Calculated properties

[r²SCAN+rVV10] I4/mcm Zr2Ni(110) on Pm-3m YbIn(111): work of separation = 3.25 J/m², shortest nearest-neighbour distance across the interface = 2.60 angstrom, contact potential difference (CPD) = -0.66 eV
[r²SCAN+rVV10] film of Mg2SiO4(101) (Pnma) on Zn2SnO4(101) (Imma) [spinel (111)]: work of separation = 2.16 J/m², shortest nearest-neighbour distance across the interface = 1.93 angstrom, interface dipole (ID) = -0.07 eV